First-principles data

phonons alone in PBEsol, at 300 K run on NbPS (Immm) finished: electron mean free path at 300 K = 2.0 nm
phonons alone in PBEsol, at 300 K run on Li-Pt-In compound LiPtIn₂ (Fm3̄m) finished: electron mean free path at 300 K = 11.6 nm
phonons alone in PBEsol, at 300 K run on Hf-Zr compound HfZr (P6̄m2) finished: electron mean free path at 300 K = 4.0 nm
phonons alone in PBEsol, at 300 K run on YRh₂Si₂ (yttrium rhodium silicide) (I4/mmm) finished: electron mean free path at 300 K = 10.2 nm
phonons alone in PBEsol, at 300 K run on HfMoB₂ (hafnium molybdenum boride) (Amm2) finished: electron mean free path at 300 K = 23.3 nm
phonons alone in r2SCAN, at 300 K run on VReRhGa (F-43m) finished: electron mean free path at 300 K = 13.3 nm
phonons alone in PBEsol, at 300 K run on Ac2Ni2Br (P-6m2) finished: electron mean free path at 300 K = 3.3 nm
phonons alone in PBEsol, at 300 K run on Pd2B (Pnnm) finished: electron mean free path at 300 K = 11.7 nm
phonons alone in PBEsol, at 300 K run on MgTi₃ON₃ (P4/mmm) finished: electron mean free path at 300 K = 4.0 nm
phonons alone in PBEsol, at 300 K run on Li-Ca-Au-Pb compound LiCaAuPb (F4̄3m) finished: electron mean free path at 300 K = 12.6 nm
phonons alone in PBEsol, at 300 K run on MgPdAs (magnesium palladium arsenide) (F4̄3m) finished: electron mean free path at 300 K = 5.7 nm
phonons alone in PBEsol, at 300 K run on Th₂CuSi₃ (thorium copper silicide) (P6̄m2) finished: electron mean free path at 300 K = 11.8 nm